* PtFe2Mn in No. 166: MACE-MPA-0 (machine-learned potential) (remark: not the ground state) K0 143 GPa
* CaMgZn2Al in I-4m2: rVV10 DOS within ~0.2 eV of EF 0.507 states/eV per atom
* PbHfO4 in No. 47: DFT (PBEsol) volume 13.3 Å³/atom
* BSi2As in No. 122, (001) plane strained biaxially by -1.5%: MACE-MPA-0 (machine-learned potential) strain-induced change in total energy 2.638 meV/atom, average in-plane stress (tensile positive) -1.785 GPa
* TiZrSi in No. 129: r2SCAN meta-GGA DOS within ~0.2 eV of EF 0.826 states/eV per atom, direction-averaged Drude plasma frequency 3.713 eV, in-plane Drude plasma frequency 4.162 eV, c-axis Drude plasma frequency 2.590 eV, (ρλ)_avg over directions 12.30 10⁻¹⁶ Ω m², ρ0λ within the basal plane 9.925 10⁻¹⁶ Ω m²
* PbAlPt in No. 216: TPSS DOS within ~0.2 eV of EF 0.320 states/eV per atom, ⟨vF⟩ 10.00 10⁵ m/s
* Ag3Cu2Mg3 in No. 189: DFT (PBEsol) K0 79 GPa
* Mo7NbC4 in No. 156: r²SCAN+D3(BJ)-ATM volume 12.6 Å³/atom
* Ba2Al4Si3Ge in P-4m2: r2SCAN meta-GGA ΔHf -0.29 eV atom⁻¹
* Cd6SeTe3S2 in No. 5: DFT-LDA (remark: doubtful: it includes the strain energy of another functional's geometry) ΔHf -0.39 eV atom⁻¹
* ordered NaBr0.5Cl0.5 in No. 65: r2SCAN meta-GGA static k value 3.6
* ordered Hf0.5Zr0.5ScGa2Sb2 in No. 107: r2SCAN meta-GGA volume 21.8 Å³/atom